DFT results

Formula, Symmetry, Case, Method, Bulk modulus B0 [GPa]
Mo3NbZr2, R-3m, -, HSE, 192
Fe13Ni, Amm2, -, PET-OMat-S (machine-learned potential), 152
NbCo3Ni2, P4/mmm, -, MACE-MPA-0 (machine-learned potential), 202
WSn3S5Se3, Cm, -, SevenNet-0 (machine-learned potential), 27
Co2RuSi4W2, P3m1, -, r²SCAN, 216
Al2PbS4, I422, -, PET-MAD-S 1.6 (machine-learned potential), 43
Ir7Pb, Fm-3m, -, r²SCAN, 313
α-GeTa3, -, -, GGA-PBEsol, 213
Al3CrNi2O8, R-3m, -, PET-OMat-S (machine-learned potential), 181
Hg3I3P, Pm, constrained to the Hg3AsI3 lattice, r²SCAN, 14
MgRhSc2, P4/mmm, constrained to the MgSc2Co lattice, PET-OMat-S (machine-learned potential), 50
In2Ni2Pd, P3m1, -, GGA-PBEsol, 129
As4In7PSb2, R3m, -, PET-MAD-S 1.6 (machine-learned potential), 52
Cd4HgS3Te2, Cm, -, Stillinger-Weber (force field), 52
AgHfMgNb, P4mm, -, PET-MAD-S 1.6 (machine-learned potential), 92
AsLaPd6, P4/mmm, -, GGA-PBEsol, 148
B2O6TlY, R-3, -, MACE-MPA-0+D3(BJ) (machine-learned potential), 129
FeGa2Al6, P-62m, -, r²SCAN, 89
C3Cr2Ta4, P3m1, -, r²SCAN, 261
Rb2KCrI6, P-3m1, -, SevenNet-l3i5 (machine-learned potential), 5
Be3HgS4, P-43m, -, PET-OMAD-S (machine-learned potential), 86
Cl6Li2RbY, R-3, constrained to the RbLi2BiCl6 lattice, SevenNet-l3i5 (machine-learned potential), 12
Li2NbF6, P-31m, -, WC, 58
full-Heusler Co2GaTi, -, -, GGA-PBEsol, 205